Task: estimate the r²SCAN ΔSCF on r²SCAN+rVV10 geometries result for a surface O atom (bonded to H and 2 Mo; donating an H bond to O; 0.5 Å above the adsorbate-free surface's top heavy atom) beside reacted HCOOH (split into CHO2 (on Mo) and H (on O)) on Mo(110) with half a monolayer of O adsorbed at three-fold hollows in a (2×1) pattern (areal coverage of 0.89 per square nanometer) (remark: other products may be lower).
Answer: oxygen 1s electron binding energy below the Fermi level after calibration against a single experimental peak 531.16 eV

Q: What does r²SCAN ΔSCF on r²SCAN+rVV10 geometries give for a surface O atom (bonded to Hf, and to Hf of the adsorbate; level with the adsorbate-free surface's top heavy atom) beside the adsorbed product of the step O-H* + (O)2Hf(NEtMe)2* → (O)3Hf(NEtMe)* + HNEtMe (earlier: Hf(NEtMe)4 binds at O-H and loses NEtMe as HNEtMe, then the grafted group loses NEtMe as HNEtMe to another O-H) on hydroxylated m-HfO₂(1̄11) with terminal and bridging OH coverages of 2.3 and 2.3 nm⁻² (areal coverage of 0.76 per square nanometer) (remark: its lab check passed, but had no case like this; the product may have lower forms)?
A: The E_B(O 1s) (adsorbate-free surface E_vac = 0, calibrated to one experimental line) is 534.82 eV, the ΔBE(O 1s) vs. the substrate peak is -0.38 eV, the initial-state contribution to the O 1s core-level shift relative to the substrate peak is -0.50 eV and the ΔBE_final(O 1s) vs. substrate peak is 0.12 eV.

Task: estimate the PBEsol ΔSCF on r²SCAN geometries result for an O atom (bonded to 1 Ti at 1.93 Å and 2 Hf at 2.13 to 2.25 Å; 3.1 Å from the defect's centre; 2.1 Å into the monoclinic HfO2(010) from the electrode's outer plane) at O on N's site (in the electrode's outer plane) in a stack of stack of HfO₂ (monoclinic, (010) orientation) between TiN(001) electrodes with its oxygen content raised by 3.7 atoms/nm² (remark: atoms' shifts narrowly missed their lab check; one small model of the interface; the oxide's binding energies are probably too high).
Answer: O 1s CEBE (zero at E_F, scale calibrated to one measured line) 530.42 eV

Q: What does HSE06 ΔSCF on r²SCAN+rVV10 geometries give for a surface O atom (bonded to H and Al, and to Al of the adsorbate; donating 2 H bonds to O; 0.2 Å above the adsorbate-free surface's top heavy atom) beside the adsorbed product of the step O-H* + O-AlMe2* → (O)2AlMe* + CH4 (earlier: AlMe3 monomer binds at O-H and loses Me as CH4) on hydroxylated α-Al₂O₃(0001) (15.3 bridging OH/nm²) (areal coverage of 0.73 per square nanometer) (remark: its lab check passed, but had no case like this; the product may have lower forms)?
A: The E_B(O 1s) (adsorbate-free surface E_vac = 0, calibrated to one experimental line) is 536.22 eV and the ΔBE(O 1s) vs. the substrate peak is 2.06 eV.